First-principles data

Task: estimate the r²SCAN+rVV10 result for the SnS-type monolayer Ge2STe with Ge and S in the upper half and Ge and Te in the lower half (uniform ferroelectric switching at fixed lattice constants, s = path length over every atom) (remark: not checked against measurements; the gap closes away from the polar form, so it's sensitive to the k-mesh).
Answer: energy change from the start of the path to s = 2.74 Å 240.5 meV per 4-atom cell, energy change from the start of the path to s = 3.1 Å 175.4 meV per 4-atom cell, energy change from the start of the path to s = 3.49 Å 7.4 meV per 4-atom cell, energy change from the start of the path to s = 3.84 Å 144.2 meV per 4-atom cell, energy change from the start of the path to s = 4.32 Å 397.8 meV per 4-atom cell and energy change from the start of the path to s = 4.72 Å 184.6 meV per 4-atom cell